DFT results

compound, theory, minimum W-W internuclear distance [Å]
"bcc tungsten (33-2)/(-1 -1 14) grain boundary (Σ3, asymmetric tilt about [1-10])", r2SCAN, 2.54